Q: What does Boltzmann equation in PET-MAD, on a structure that the potential relaxed and DFT didn't give for CaO (Fm-3m) (temperature: 300, grain: 20)?
A: The mean phonon thermal conductivity κph at 300 K from the Peierls-Boltzmann equation with a learned interatomic potential is 27.21 W m⁻¹ K⁻¹, the largest eigenvalue of the κl tensor at 300 K (MLIP + BTE) is 27.21 W m⁻¹ K⁻¹, the lattice thermal conductivity along the least conductive direction at 300 K (BTE, machine-learned potential) is 27.21 W m⁻¹ K⁻¹, the ratio of largest to smallest principal lattice thermal conductivity at 300 K from the phonon Boltzmann equation with a machine-learnt potential is 1.00, the MLIP-BTE average κ_lat at 300 K with no isotope scattering is 28.36 W m⁻¹ K⁻¹ and the avg. phonon linewidth/frequency (300 K, BTE, ML potential) is 1.62 %.
In experiments on CaO (rock salt, Fm-3m), the thermal conductivity is 29 W/(m K) (293 K).

Q: What does Boltzmann equation in PET-MAD, on a structure that the potential relaxed and DFT didn't give for TlBaPO4 (No. 62) (temperature: 300)?
A: The mean phonon thermal conductivity κph at 300 K from the Peierls-Boltzmann equation with a learned interatomic potential is 0.75 W m⁻¹ K⁻¹, the largest eigenvalue of the κl tensor at 300 K (MLIP + BTE) is 0.92 W m⁻¹ K⁻¹, the lattice thermal conductivity along the least conductive direction at 300 K (BTE, machine-learned potential) is 0.57 W m⁻¹ K⁻¹, the ratio of largest to smallest principal lattice thermal conductivity at 300 K from the phonon Boltzmann equation with a machine-learnt potential is 1.59, the MLIP-BTE average κ_lat at 300 K with no isotope scattering is 0.75 W m⁻¹ K⁻¹ and the avg. phonon linewidth/frequency (300 K, BTE, ML potential) is 5.60 %.